melt-quenched amorphous InGaZnO4 (quench rate 270 K/ps), O atom (bonded to 1 In and 3 Ga; 3.68 Å from the defect) at an O vacancy holding one H (charge -1; as H on metal; the missing O was bonded to 1 In, 1 Ga and 1 Zn; nearest metals Zn at 1.5 Å, Ga at 2.0 Å, In at 2.8 Å, In at 3.2 Å and Ga at 3.3 Å) by HSE06 on r²SCAN geometries (remark: such values missed their lab check; a learned potential made the glass; it may ionize in a larger cell; metals trap two of the electrons, and in HSE06 such forms are almost never as stable as charge +1) => ¹⁷O quadrupole coupling C_Q (eQV_zz/h) 2.11 MHz